Computed values

compound, symmetry, system, method, remark, result
tetragonal Ag₆GeSO₈, I4₁/amd, under biaxial strain of +1% in the (001) plane, SevenNet-l3i5 (machine-learned potential), -, E_strain 0.521 meV/atom; ⟨σ∥⟩ (tension positive) 0.557 GPa
ilmenite CdSnO₃, -, under uniaxial strain of -2% in the [11-20] direction, PET-OMAD-S+D3(BJ) (machine-learned potential), -, E_strain 2.493 meV/atom; stress along the uniaxial loading direction (positive for tension) -3.047 GPa
tetragonal NbV₄Rh₅, P4/mmm, "+2.4% uniaxial deformation along [100], cell otherwise fixed", MACE-MPA-0 (machine-learned potential), -, E_strain 8.720 meV/atom; stress along the uniaxial loading direction (positive for tension) 7.844 GPa
rhombohedral KNaBeGeCl₆, R3, under biaxial strain of -2% in the (0001) plane, PBEsol, -, E_strain 1.788 meV/atom; ⟨σ∥⟩ (tension positive) -0.439 GPa; hole effective mass mh* harmonically averaged over directions 3.515 m_e
Fe5Al3, Im-3m, +2% biaxial strain in the (001) plane, MEAM (force field), -, E_strain 4.998 meV/atom; ⟨σ∥⟩ (tension positive) 3.269 GPa
BaCu2Se2, Pnma, +3% biaxial strain in the (001) plane, LDA, -, E_strain 13.12 meV/atom; ⟨σ∥⟩ (tension positive) 3.275 GPa
rhombohedral Ga₄B₃As₇, R3m, "+2% (0001) biaxial strain, out-of-plane dimension fixed", PET-OMAD-S+D3(BJ) (machine-learned potential), -, E_strain 8.736 meV/atom; ⟨σ∥⟩ (tension positive) 3.722 GPa
trigonal Ca₂TeF₂, P-3m1, "-1.5% (11-20) biaxial strain, out-of-plane dimension fixed", r2SCAN+SOC, -, E_strain 4.167 meV/atom; ⟨σ∥⟩ (tension positive) -2.210 GPa
Si3Ge7, I-4m2, +0.8% uniaxial strain along [100], r2SCAN, -, E_strain 0.637 meV/atom; stress along the uniaxial loading direction (positive for tension) 1.094 GPa
CoNi4Ag3, P4mm, +1.5% biaxial strain in the (100) plane, EAM (force field), -, E_strain 2.011 meV/atom; ⟨σ∥⟩ (tension positive) 1.504 GPa
tetragonal ordered PbSe₀.₅S₀.₅, P4/mmm, "+3% shear, axes [001] and [110]", r2SCAN, -, E_strain 1.503 meV/atom; shearing stress 0.572 GPa
tetragonal ZrRhAl₅, P4/mmm, "-2.4% (100) biaxial strain, out-of-plane dimension fixed", r2SCAN, doubtful, E_strain 20.82 meV/atom